Calculated properties

Formula & Space group & System & Functional & Remark & Result & measured \\
\hline
HfSnO$_4$ & P2$_1$/c, monoclinic & under uniaxial strain of +1% in the [001] direction & PBEsol & without LO-TO splitting & highest phonon wavenumber at q = 0 (without LO–TO splitting) 763 cm-1 & - \\
BaNi$_4$PbSi$_2$ & P-6m2, hexagonal & - & SevenNet-0 (machine-learned potential) & - & volume 18.1 A^3/atom & - \\
SnSiO$_4$ & P-6m2, hexagonal & - & SevenNet-0+D3(BJ) (machine-learned potential) & - & min. optical phonon freq. at Γ (imag. as negative) -114.3 cm-1 & - \\
Hf$_2$TaNbC$_4$ & Imm2, orthorhombic & - & PBE & - & heat of formation -0.84 eV/atom & - \\
HfCrAs$_4$ & Cm, monoclinic & lattice parameters set to HfMoAs$_4$ values & MS2 & doubtful: the gap is so narrow that the bands may be crossed or inverted & theoretical minimum direct band gap 0.155 eV & - \\
Ga$_3$AlAs$_4$ & Pm, monoclinic & - & PBE & - & theoretical electronic band gap 0.44 eV & Ga0.75Al0.25As (alloy, F-43m): band gap = 1.81 eV (film, 300 K, direct, reflectivity) \\
V$_4$NiSn & P4/mcc, tetragonal & - & PBE & - & largest on-site spin moment 0.220 μB & - \\
Ba$_2$FeTaO$_6$ & P4/mmm, tetragonal & - & PBE & not the ground state & mass density 7.340 g/cm³; mean distance to the closest neighbouring atom 2.158 angstrom; a-axis length 4.024 angstrom; c-axis lattice parameter 8.489 angstrom; Fe-site bond length averaged over the 6 nearest neighbours 2.095 angstrom & - \\
In$_8$P$_3$As$_5$ & Pm, monoclinic & Pm chemical order, 33% hetero-pairs & PBEsol & - & E − E(Pm order, 46% unlike pairs) -0.101 meV atom⁻¹ & - \\
Ga$_2$PBr & P3m1, trigonal & lattice parameters set to Ga$_2$PCl values & rev-vdW-DF2 & - & DOS within ~0.4 eV of E$_F$ 0.158 states/eV per atom & - \\
willemite-II Si$_3$N$_4$ & - & under uniaxial strain of +2% in the [111] direction & PET-OMAD-S (machine-learned potential) & - & strain energy per atom 5.665 meV atom⁻¹; σ (uniaxial, tension positive) 9.432 GPa & - \\
Mg$_5$Cd$_2$O$_7$ & I4/mmm, tetragonal & - & PBE & - & volume 11.0 A^3/atom & - \\
NbSeS & P-3m1, trigonal & - & revTPSS & - & DOS within ~0.4 eV of E$_F$ 0.712 states/eV per atom & - \\
Ni$_3$Al$_4$ & C2/m, monoclinic & under uniaxial strain of -1% in the [010] direction & PBEsol & - & a-axis length 11.32 angstrom; b-axis length 3.802 angstrom; c-axis lattice parameter 4.769 angstrom; mass density 4.820 g/cm³; mean distance to the closest neighbouring atom 2.389 angstrom; d$_{min}$(Al–first shell) 2.375 angstrom & - \\
LiPdIn2 & Fm-3m & - & r²SCAN & - & volume 17.6 A^3/atom & - \\
Ge$_4$SnSiN$_8$ & R3m, rhombohedral & biaxially strained by -1% in the (0001) plane & r²SCAN & - & volume 10.0 A^3/atom & - \\